Within HISS, non-defect Hf-O bond near the interface of a-SiO2 covered by a-HfO2 (2.1 Å into the amorphous HfO2 from interface 1, total charge 0, reaction: Hf-O + HF → Hf-F + H-O) (remark: one path at one site in one model; the end is hardly a minimum; not checked against measurements) is found to have a relative energy of the final state (zero: separated neutral site and HF gas molecule) of 1.22 eV.